Formula & Symmetry & Case & Method & Remark & Result \\
\hline
Ti5BSb3 & P63/mcm & interstitial O & PBEsol & - & binding energy of a single interstitial O atom 1.80 eV; V(host + one O atom) − V(host) 11.9 Å^3; net cell magnetic moment change ΔM for one added O atom 0.00 Bohr magnetons \\
Sc3Ti3N5 & C2/m & interstitial O & r2SCAN & with one N atom pushed out of its site & binding energy of a single interstitial O atom 5.74 eV; V(host + one O atom) − V(host) -1.6 Å^3 \\
Zr$_2$Ge & I4/mcm, #140 & O interstitial defect & r2SCAN & in a cell of 18 atoms & binding energy of a single interstitial O atom 4.52 eV; V(host + one O atom) − V(host) 7.7 Å^3 \\
Ba$_2$LaFe$_3$O$_8$ & P4/mmm, #123 & O self-interstitial & r²SCAN+U & - & binding energy of a single interstitial O atom 0.28 eV; V(host + one O atom) − V(host) -3.5 Å^3; net cell magnetic moment change ΔM for one added O atom 0.01 Bohr magnetons; unsigned volume change induced by one extra oxygen atom 3.5 Å^3 \\
Hf$_5$InSb$_3$ & P6$_3$/mcm, #193 & O interstitial defect & r2SCAN & - & binding energy of a single interstitial O atom 4.09 eV; V(host + one O atom) − V(host) 23.1 Å^3; net cell magnetic moment change ΔM for one added O atom 0.00 Bohr magnetons \\
SnV$_2$O$_7$ & Pa$\bar{3}$, #205 & O self-interstitial & r2SCAN & - & binding energy of a single interstitial O atom -1.24 eV; V(host + one O atom) − V(host) 6.3 Å^3; net cell magnetic moment change ΔM for one added O atom 0.00 Bohr magnetons \\
Hf$_2$ReIr & P4/mmm, #123 & O interstitial defect & r2SCAN & - & binding energy of a single interstitial O atom 2.24 eV; V(host + one O atom) − V(host) 6.9 Å^3; net cell magnetic moment change ΔM for one added O atom 0.00 Bohr magnetons \\
NbGe2 & P6222 & interstitial O & r2SCAN & in a cell of 18 atoms & binding energy of a single interstitial O atom 0.55 eV; V(host + one O atom) − V(host) 30.9 Å^3 \\
Ti2Ge & P4/nmm & interstitial O & r2SCAN & - & binding energy of a single interstitial O atom 4.45 eV; V(host + one O atom) − V(host) 5.7 Å^3; net cell magnetic moment change ΔM for one added O atom 0.00 Bohr magnetons \\